Computed values

* (210) RhInP surface (F4̄3m, cubic): r2SCAN (remark: perhaps lowered by a distortion) surface energy σ 0.24 J m-2
* olivine lithium nickel phosphate: r²SCAN+U total magnetic moment per atom 0.00 μB per atom
* YRh₄B₄ (P4₂/n, tetragonal): r2SCAN crystallographic density Dx 8.11 g cm⁻³, E_compound − E_competing phases 6 meV atom⁻¹, cohesive energy Ec 6.28 eV atom⁻¹, density of states at the Fermi level 0.24 per eV per atom
* Ta₃ReC₂ (P4mm, tetragonal): r2SCAN crystallographic density Dx 15.96 g cm⁻³, E_compound − E_competing phases 91 meV atom⁻¹, cohesive energy Ec 8.32 eV atom⁻¹, density of states at the Fermi level 0.54 per eV per atom
* AgSbTe2 (Fd-3m), (100) surface: r2SCAN surface energy σ 0.28 J m-2
* Dy₆BiO₁₂ (R3̄, rhombohedral): HSE06 (remark: 4f levels left out) computed min. direct gap 1.44 eV
* LiGe2SbTe4 (R3m), (01-18) surface: r²SCAN+rVV10 surface energy σ 0.37 J m-2
* Hf₅Mo₉N₅ (P4/mmm, tetragonal): r2SCAN heat of formation -1.02 eV atom⁻¹
* Sr4BiO7 (P21): r2SCAN (remark: the magnetic order is undecided) total magnetic moment per atom 0.08 μB per atom
* ScMg₂AlB₈ (P6/mmm, hexagonal): r2SCAN G-modulus 137 GPa, Young's modulus 325 GPa
* ScZr (P6̄m2, hexagonal): r2SCAN average volume per atom 24.0 A^3/atom
* Sc4GeS3 (P4/mmm): r2SCAN total magnetic moment per atom 0.00 μB per atom